| Formula | Space group | System | Functional | Remark | Result |
|---|---|---|---|---|---|
| GaSb (F-43m) with Cd on 6.25% of the Ga sites (1.1×10²¹ cm⁻³) | - | periodic array of neutral dopants, at the undoped r2SCAN+rVV10 lattice, no spin-orbit coupling | TASK on r²SCAN geometries | not checked against measurements | Fermi level position below the valence band maximum 0.384 eV; Fermi level position below the conduction band minimum 1.246 eV |
| HfZrO4 | Pc | La–Mg complex (LaHf–MgHf), -1 charge state, polar o-phase, Hf and Zr ordered on alternate (001) planes | r²SCAN | such values missed their lab check | O 1s E_B(defective) − E_B(pristine) in the initial-state picture for an atom 4.2 Å from the defect centre -0.26 eV |
| corundum (Al2O3) | - | N–Zr complex (NO–ZrAl), charge -1, spin 1/2, about C1 symmetry, nucleus: Al with 6 O at 1.84 to 2.00 Å, 3.47 Å from the atom with the most spin | r²SCAN on HSE06 geometries | - | ²⁷Al quadrupolar coupling constant -6.60 MHz; net unpaired spin inside the atomic Voronoi polyhedron 0.005 electrons |
| HfSiO4 | I4_1/amd | F–Ti complex (FO–TiHf), charge 0, spin 1/2, about Cs symmetry, nucleus: Hf with 8 O at 2.11 to 2.27 Å, 3.57 Å from the atom with the most spin | DD-PBE0 on HSE06 geometries | hardly checked against measurements for such a metal; the isotropic part lacks core polarization | Hf-177 isotropic HFCC 8.79 MHz; axial part (A∥ − A_iso)/2 of the ¹⁷⁷Hf hyperfine tensor 0.44 MHz |
| 2H-AlN | - | C–Zr complex (CN–ZrAl), charge +1, spin 1/2, about C3v symmetry, nucleus: Al with 4 N at 1.89 Å, 4.26 Å from the atom with the most spin, mean of 6 alike | HSE | - | ²⁷Al quadrupolar coupling constant 1.09 MHz; asymmetry parameter η 0.71; net unpaired spin inside the atomic Voronoi polyhedron 0.002 electrons; net p-electron spin within the atom's projector augmented-wave sphere 0.001 electrons; d-projected spin magnetization within the atom's PAW sphere 0.001 electrons |
| amorphous In-Ga-Zn-O (In:Ga:Zn = 1:3:6) | - | H atom (of a hydroxyl; nearest O at 0.981 and 1.69 Å; its O has Ga at 1.96 Å (which has 5 O), Zn at 2.11 Å (5 O)) at interstitial H (charge -1; as a hydroxyl; nearest metals Ga at 2.5 Å, Zn at 2.7 Å, Ga at 2.8 Å, Zn at 2.9 Å and In at 2.9 Å) | LAK on r²SCAN geometries | such values missed their lab check, which had only other elements; a learned potential made the glass; metals trap two of the electrons, and in HSE06 such forms are almost never as stable as charge +1; includes a lasting rearrangement of the glass | quadrupolar coupling C_Q(²H) 0.235 MHz; electric field gradient asymmetry parameter 0.04 |
| polar orthorhombic Hf0.25Zr0.75O2 (space group 29) with cation-site Ga at 6.25% and compensating O vacancies on 1.56% of the O sublattice | - | zero stress, single Zr23Hf7Ga2O63 SQS cell, homogeneous polarization switching with polar and spacer layers interchanged | GGA-PBEsol | not checked against measurements | ferroelectric switching barrier 35.3 meV per formula unit; ΔE(reversed − initial), same dopant site occupancy 22.0 meV per formula unit; c-axis spontaneous polarization, half the polarization change on switching 45.2 μC cm⁻² |
| dissociation of adsorbed CH3CH2CH2 into CH3CH2CH* and H* on Al-terminated ZrAl3(110) (D0₂₃ structure) | - | - | harmonic transition-state theory on optB88-vdW//rev-vdW-DF2 | the same calculation in rev-vdW-DF2 missed its lab check on barriers | log10(k_1/s⁻¹), forward step, T = 200 °C -0.2; log10(k_1/s⁻¹), forward step, T = 300 °C 2.0; log10(k_1/s⁻¹), forward step, T = 400 °C 3.6; log10 of the reverse rate coefficient in s⁻¹ per surface site at 300 °C, for unit coverages of the reacting species 0.3 |
| zinc-blende SiGe | F-43m | vacancy of Ge next to interstitial O, an ordered alloy, net spin 0 μB at charge 0 and 1 μB at charge -1, in a metastable form at charge -1 | HISS | this method missed its lab check | acceptor level (0/1−) above E_v 0.76 eV; acceptor level (0/1−) below E_c 0.59 eV |
| the aqueous cleavage of the Si-O bond of SiF3-OSiH3 (a cluster model of SiO2) by F⁻ | - | 4 further explicit waters, etchant at 1 mol/L, associative path | PBE0-D3(BJ)/SMD//B3LYP-D4 | this method missed its lab check; in ωB97M-V/SMD it lies below a neighboring minimum, so is no barrier from that side | Gibbs free energy of TS3 (2 H transfers) relative to the separated reactants at 25 °C 2.3 kJ/mol; ΔG_TS4 relative to the sum of the isolated reactants (H transfer, T = 25 °C) -0.4 kJ/mol |
| Ca2Pt2Cd | Immm | - | r²SCAN + SOC | not checked against measurements | electron-phonon coupling strength λ 0.240; λ_tr (∥ a) 0.247; transport e-ph coupling strength in the b direction, λ_tr,b 0.243; λ_tr along the c axis 0.208; logarithmic average phonon frequency ω_log 11.0 meV |
| GaSb | F-43m | Sb-site Si in the core of the 90° Sb-core Shockley partial, Burgers vector 1/6⟨112⟩, line along ⟨110⟩, glide plane (111), core structure: glide set, with the double-period reconstruction, one defect per 17.3 Å of line | HSE06 on r²SCAN geometries | not checked against measurements; an electronic state is unsure | most stable charge state at the dislocation core with the Fermi level at mid-gap -1 e; equilibrium charge state q in the bulk for E_F = E_VBM + E_g/2 -1 e |
| alpha-AlF3 (01-12), 5-fold coordinated site | - | ligand transfer F* + CCl4 → Cl* + CFCl3, which hands Cl to a top Al atom (originally bonded to 5 F), 1.92 nm² surface cell | rev-vdW-DF2//r²SCAN+rVV10 | not checked against measurements; the ligand ends on another atom | energy change of reaction, separated reactants to products after desorption 0.18 eV; energy to desorb the gaseous product 0.10 eV |
| bare Ti(0001) | - | Cl atom (bonded to 3 Ti of the surface; one of 2 alike) of reacted HfCl4 (split into Cl2Hf (on Ti) and 2 × Cl (on Ti)), coverage 0.84 per nm² | r²SCAN ΔSCF on r²SCAN+rVV10 geometries | its lab check passed, but had no case like this; other products may be lower | Cl 2p3/2 BE (vs. E_F, one-point calibration to experiment) 199.62 eV |
| bilayer of PtSSe (S-Pt-Se from the bottom) on PtSSe (Se-Pt-S from the bottom) in AcB AcB stacking | - | stacking listed bottom to top, anions in uppercase | r²SCAN+rVV10 | not checked against measurements | E_VBM relative to the top-surface vacuum level, at k = Γ + 0.23(K − Γ) -5.100 eV; layer-resolved VBM weight (layer 1, numbered bottom to top) 50 %; layer-resolved VBM weight (layer 2, numbered bottom to top) 50 %; conduction band edge E_c at 0.83 of the Γ–K distance from the zone center, relative to the vacuum level on the upper side -4.384 eV; contribution of layer 1 from the bottom to the conduction band minimum 50 %; contribution of layer 2 from the bottom to the conduction band minimum 50 % |
| zinc-blende GaAs | F-43m | Sn–H complex (Sn_Ga–H_i), charge +1, spin 1/2, about C3v symmetry, nucleus: As with 4 Ga at 2.45 Å, 6.22 Å from the atom with the most spin, mean of 3 alike | HSE | this charge is never the stable one; the isotropic part lacks core polarization; in a test radical the isotropic part was over 25% off the all-electron value | A_iso(⁷⁵As) 20.3 MHz; axial component T of the As-75 hyperfine tensor (A∥ = a_iso + 2T) 6.94 MHz |